DFT results

Crystal, Symmetry, Case, Method, Remark, Result
Al8C3N4, #166, "P at the C position (6-fold site), on 1 of 9 sublattice sites", r2SCAN, -, D(E) averaged from about 0.4 eV below to about 0.4 eV above EF 0.117 states/eV per atom
TaIr, #51, "Ca at the Ta position (site 1 of 2), on 1 of 12 sublattice sites", HSE06, doubtful: it includes the strain energy of another functional's geometry, ΔE_sub 2.3 eV
In2MnZr2S6, C2/m, "neutral Zr vacancy, 33-atom cell, from the pure elements", HSE06, not the ground state, E_f 7.8 eV
YMn2Ga4, #139, -, PBEsol, -, volume per atom 15 Å³ per atom
TaNb2C3, #129, "(100) surface plane, slab thickness = 7.9 Å", PBEsol, -, surface energy 3.5 J m-2
Hf2TiRu, #123, -, r2SCAN, -, unit-cell parameter a 3.213 Å; c lattice constant 7.075 Å; mass per unit volume 11.50 g/cm^3; mean NN distance 2.833 Å; mean nearest-neighbour (NN) distance of ruthenium for a coordination number of 8 2.784 Å
AgSeO3, -, atomically thin sheet, TM, -, work function φ 5.7 eV
Mg3Y3Ir2Zn, P31m, "Ta substituting for Y, 1 in 9", BEEF-vdW, -, ΔE_sub 1.8 eV
Mg4Rh5Ge, #123, -, HSE06, doubtful: it includes the strain energy of another functional's geometry, E_form -0.7 eV per atom
niobium tetrafluoride (NbF4), #139, "atomically thin sheet, 1 ML", r2SCAN+rVV10, -, cleaving energy 0.5 J m-2
Mn2FePdNi2, #99, "(110) surface plane, slab thickness = 3.9 Å", r2SCAN+rVV10, -, magnetic moment 2.2 μB per atom
K2CaSn2S4, #12, "(010) surface plane, slab thickness = 4.0 Å", r2SCAN, -, electron affinity (EA) 3.0 eV
NaTl2CrCl6, #164, "(11-20) surface plane, slab thickness = 13.8 Å", AM05, -, maximum site-projected spin moment 2.959 μB
GaAlB2P4, #8, -, PET-OMat-S (machine-learned potential), without LO-TO splitting, highest-frequency Γ mode without LO–TO splitting 698 cm⁻¹
NiAsO4, #109, -, PBEsol, -, E_form -1.0 eV per atom
MgSi2O5, #63, -, HSE06, -, E_form -2.7 eV per atom